* Ni3ZnAl2 in P-3m1: r2SCAN calculated band gap 0.00 eV